When the gas-phase reaction GeH3(NHtBu) → GeH3(NH2) + Me2C=CH2 is calculated with PBE0-D3(BJ), the size of the imaginary frequency along the reaction coordinate at the transition state is 1074 cm-1, the TS C-H bond distance (cleaving bond) is 1.723 Å, the TS N-C bond distance (cleaving bond) is 1.626 Å and the transition-state N-H bond length (bond being formed) is 1.130 Å. We ran PBE0-D3(BJ) on the gas-phase reaction Mo(acac)3 + H2 → MoH(acac)2 + Hacac (acac: acetylacetonato) and found that its size of the imaginary frequency along the reaction coordinate at the transition state is 775 cm-1, its breaking H-H bond length in the transition state is 0.962 Å, its TS Mo-O bond distance (cleaving bond) is 3.329 Å, its transition-state O-H bond length (bond being formed) is 1.277 Å and its transition-state Mo-H bond length (bond being formed) is 1.840 Å. When the gas-phase reaction Ge(OEt)4 → GeH(OEt)3 + MeCHO is calculated with PBE0-D3(BJ), the size of the imaginary frequency along the reaction coordinate at the transition state is 609 cm-1, the TS C-H bond distance (cleaving bond) is 1.497 Å, the TS Ge-O bond distance (cleaving bond) is 2.144 Å and the transition-state Ge-H bond length (bond being formed) is 1.670 Å. We ran PBE0-D3(BJ) on the gas-phase reaction TaI5 + H2O → TaI4(OH) + HI and found that its size of the imaginary frequency along the reaction coordinate at the transition state is 667 cm-1, its TS O-H bond distance (cleaving bond) is 1.439 Å, its TS Ta-I bond distance (cleaving bond) is 3.299 Å, its transition-state I-H bond length (bond being formed) is 1.753 Å and its transition-state Ta-O bond length (bond being formed) is 2.006 Å. We ran PBE0-D3(BJ) on the gas-phase reaction SiH3N(C(CH3)(NCH(CH3)2))(CH(CH3)2) → CH3CH(CH3)NC(CH3)NC(CH3)CH3 + SiH4 and found that its size of the transition state's single imaginary frequency is 536 cm-1, its stretched C-H bond length in the TS geometry (bond breaking) is 1.539 Å, its stretched Si-N bond length in the TS geometry (bond breaking) is 3.271 Å and its forming Si-H bond distance at the TS is 1.555 Å. We ran PBE0-D3(BJ) on the gas-phase reaction Ge(tBu)4 → GeH(tBu)3 + Me2C=CH2 and found that its size of the imaginary frequency along the reaction coordinate at the transition state is 1410 cm-1, its TS C-H bond distance (cleaving bond) is 1.366 Å, its TS Ge-C bond distance (cleaving bond) is 2.774 Å and its transition-state Ge-H bond length (bond being formed) is 1.713 Å. We ran PBE0-D3(BJ) on the gas-phase reaction Si(CH3)3(OC(CH3)(CHC(CH3)(O))) → Si(CH2)(CH3)(OC(CH3)(CHC(CH3)(O))) + CH4 and found that its size of the transition state's single imaginary frequency is 1402 cm-1, its stretched C-H bond length in the TS geometry (bond breaking) is 1.503 Å, its stretched Si-C bond length in the TS geometry (bond breaking) is 2.331 Å and its forming C-H bond distance at the TS is 1.373 Å. We ran PBE0-D3(BJ) on the gas-phase reaction Al(CH3CH(CH2)CH3)2I → AlH(CH3CH(CH2)CH3)I + CH3C(CH2)CH3 and found that its size of the transition state's single imaginary frequency is 628 cm-1, its stretched C-H bond length in the TS geometry (bond breaking) is 1.737 Å, its stretched Al-C bond length in the TS geometry (bond breaking) is 2.079 Å and its forming Al-H bond distance at the TS is 1.658 Å. We ran PBE0-D3(BJ) on the gas-phase reaction In(OEt) → In(OH) + C2H4 and found that its size of the imaginary frequency along the reaction coordinate at the transition state is 1296 cm-1, its TS C-H bond distance (cleaving bond) is 1.630 Å, its TS O-C bond distance (cleaving bond) is 1.615 Å and its transition-state O-H bond length (bond being formed) is 1.106 Å. When the gas-phase reaction Ga(NEt2)3 + HF → GaF(NEt2)2 + HNEt2 is calculated with PBE0-D3(BJ), the size of the imaginary frequency along the reaction coordinate at the transition state is 111 cm-1, the TS F-H bond distance (cleaving bond) is 1.042 Å, the TS Ga-N bond distance (cleaving bond) is 1.904 Å, the transition-state N-H bond length (bond being formed) is 1.428 Å and the transition-state Ga-F bond length (bond being formed) is 2.577 Å. We ran PBE0-D3(BJ) on the gas-phase reaction Ge(NMe2)4 + NH3 → Ge(NH2)(NMe2)3 + HNMe2 and found that its size of the imaginary frequency along the reaction coordinate at the transition state is 935 cm-1, its TS N-H bond distance (cleaving bond) is 1.361 Å, its TS Ge-N bond distance (cleaving bond) is 2.032 Å, its transition-state N-H bond length (bond being formed) is 1.201 Å and its transition-state Ge-N bond length (bond being formed) is 2.148 Å. When the gas-phase reaction VCp2 + HF → VCpF + CpH is calculated with PBE0-D3(BJ), the size of the imaginary frequency along the reaction coordinate at the transition state is 919 cm-1, the TS F-H bond distance (cleaving bond) is 1.181 Å, the TS V-C bond distance (cleaving bond) is 3.027 Å, the transition-state C-H bond length (bond being formed) is 1.368 Å and the transition-state V-F bond length (bond being formed) is 2.030 Å. We ran PBE0-D3(BJ) on the gas-phase reaction Ir(thd)(C2H4)2 + H2 → IrH(C2H4)2 + Hthd (thd: 2,2,6,6-tetramethyl-3,5-heptanedionato) and found that its size of the imaginary frequency along the reaction coordinate at the transition state is 423 cm-1, its breaking H-H bond length in the transition state is 0.908 Å, its TS Ir-O bond distance (cleaving bond) is 2.919 Å, its transition-state O-H bond length (bond being formed) is 1.488 Å and its transition-state Ir-H bond length (bond being formed) is 1.734 Å. When the gas-phase reaction SiBr4 + H2S → SiBr3(SH) + HBr is calculated with PBE0-D3(BJ), the size of the imaginary frequency along the reaction coordinate at the transition state is 344 cm-1, the TS S-H bond distance (cleaving bond) is 1.472 Å, the TS Si-Br bond distance (cleaving bond) is 2.715 Å, the transition-state Br-H bond length (bond being formed) is 1.892 Å and the transition-state Si-S bond length (bond being formed) is 2.287 Å. We ran PBE0-D3(BJ) on the gas-phase reaction TeH(CF3) → Te + CHF3 and found that its size of the imaginary frequency along the reaction coordinate at the transition state is 839 cm-1, its TS Te-H bond distance (cleaving bond) is 1.736 Å, its TS Te-C bond distance (cleaving bond) is 2.567 Å and its transition-state C-H bond length (bond being formed) is 1.383 Å. We ran PBE0-D3(BJ) on the gas-phase reaction Sn(iPr)(NMe2)3 + H2O → Sn(iPr)(NMe2)2(OH) + HNMe2 and found that its size of the imaginary frequency along the reaction coordinate at the transition state is 912 cm-1, its TS O-H bond distance (cleaving bond) is 1.237 Å, its TS Sn-N bond distance (cleaving bond) is 2.184 Å, its transition-state N-H bond length (bond being formed) is 1.249 Å and its transition-state Sn-O bond length (bond being formed) is 2.396 Å.